Calculated properties

According to TPSS, Ga$_{3}$PAs$_{2}$ in Imm2, No. 44 has a formation energy of -0.4 eV per atom. At the GGA-PBE level, Cu$_{6}$GaAlF$_{12}$ in R$\bar{3}$m, No. 166 (remark: doubtful: it includes the strain energy of another functional's geometry) shows a formation energy of -1.6 eV per atom. At the PBE+D2 level, In8PAs7 in I-42m (remark: doubtful: it includes the strain energy of another functional's geometry) shows a formation energy of 0.0 eV per atom. At the DFT-LDA level, Au$_{5}$Sb in R32, No. 155 shows a formation energy of 0.0 eV per atom. According to GGA-PBE, AlTaO$_{4}$ (aluminum tantalate) in Pc, No. 7 has a formation energy of -2.9 eV per atom. According to PET-OMAD-S (machine-learned potential), PbHgSSe in P$\bar{6}$m2, No. 187 (remark: doubtful: it includes the strain energy of another functional's geometry) has a formation energy of -0.1 eV per atom. At the GGA-PBEsol level, Sr$_{3}$MgO$_{4}$ in P4/mmm, No. 123 shows a formation energy of -2.6 eV per atom. According to PBE+D3(BJ), Cs$_{2}$Zn$_{3}$N$_{2}$Te in P6/mmm, No. 191 (remark: doubtful: it includes the strain energy of another functional's geometry) has a formation energy of -0.1 eV per atom. At the GGA-PBEsol level, TiNbN$_{2}$ in Pmm2, No. 25 shows a formation energy of -1.5 eV per atom. In the lab, Mg2SiO4 (Fd-3m) shows a formation enthalpy of -2133 kJ/mol, or -3.1584 eV/atom (γ, 298 K). At the MACE-MPA-0 (machine-learned potential) level, ringwoodite (magnesium orthosilicate) shows a formation energy of -2.9 eV per atom. Experimentally, CuZn (Pm-3m) has a formation enthalpy of -23.45 kJ/mol (β′, 298 K). According to GGA-PBE, beta-brass (CuZn) (remark: doubtful: it includes the strain energy of another functional's geometry) has a formation energy of -0.1 eV per atom. At the RPBE level, PbGe$_{3}$ in P$\bar{6}$m2, No. 187 shows a formation energy of 0.2 eV per atom. According to BLYP, CsLaIrO$_{4}$ in I4mm, No. 107 (remark: doubtful: it includes the strain energy of another functional's geometry) has a formation energy of -1.7 eV per atom. At the PET-MAD-S 1.6 (machine-learned potential) level, a two-dimensional (2D) nanosheet of TaWTe$_{4}$ shows a formation energy of -0.2 eV per atom. At the GGA-PBE level, Ag$_{2}$H$_{2}$OS in Pm, No. 6 (remark: doubtful: it includes the strain energy of another functional's geometry) shows a formation energy of -0.3 eV per atom. At the MACE-MPA-0 (machine-learned potential) level, Li$_{2}$MnSnS$_{4}$ in I$\bar{4}$2m, No. 121 shows a formation energy of -0.9 eV per atom. According to PBE+U, La$_{2}$CoIrO$_{6}$ in P2$_{1}$/c, No. 14 has a formation energy of -2.6 eV per atom. At the DFT-LDA level, Sr$_{3}$SnTi$_{2}$O$_{9}$ in P4/mmm, No. 123 (remark: doubtful: it includes the strain energy of another functional's geometry) shows a formation energy of -3.2 eV per atom. According to GGA-PBEsol, Co2PtNiSi4 in Pm has a formation energy of -0.7 eV per atom. At the r2SCAN meta-GGA level, Pt2BeAg in Fm-3m shows a formation energy of -0.1 eV per atom. At the r2SCAN meta-GGA level, AuAgSn3 in C2 shows a formation energy of 0.0 eV per atom. At the DFT-LDA level, TiTaMoSi$_{6}$ in P2, No. 3 (remark: doubtful: it includes the strain energy of another functional's geometry) shows a formation energy of -0.6 eV per atom. At the PBE+U level, LiMnTiF6 in P321 shows a formation energy of -3.3 eV per atom. According to r2SCAN+SOC, HfNbSi$_{2}$ in Pmc2$_{1}$, No. 26 (remark: doubtful: it includes the strain energy of another functional's geometry) has a formation energy of -0.7 eV per atom. At the LAK level, CaZnO$_{2}$ in P3m1, No. 156 shows a formation energy of -2.3 eV per atom. According to DFT-LDA, Pt$_{2}$Re$_{2}$S$_{7}$Se in P3m1, No. 156 (remark: doubtful: it includes the strain energy of another functional's geometry) has a formation energy of -0.2 eV per atom. At the MACE-MPA-0 (machine-learned potential) level, Mn$_{6}$InGeC$_{2}$ in P4/mmm, No. 123 shows a formation energy of -0.1 eV per atom. At the GGA-PBE level, LiLaZrTiO$_{6}$ in P2/m, No. 10 shows a formation energy of -3.1 eV per atom. According to GGA-PBE, InGaPAs in Cm, No. 8 has a formation energy of -0.3 eV per atom. According to GGA-PBEsol, AgInSn in Amm2, No. 38 has a formation energy of 0.0 eV per atom. At the r2SCAN+D3(BJ) level, BaInO2I in Cmcm shows a formation energy of -2.1 eV per atom. According to DFT-LDA, Ti$_{2}$Si$_{3}$C$_{5}$ in R3m, No. 160 (remark: doubtful: it includes the strain energy of another functional's geometry) has a formation energy of -0.1 eV per atom.